First-principles data

crystal & symmetry & theory & result \\
\hline
CsInOS & Pmm2 & HSE06@PBE & theoretical E$_{gap}$ 1.21 eV \\
Ag2YInS4 & I-4 & PBE0@PBE & theoretical direct band gap 3.271 eV \\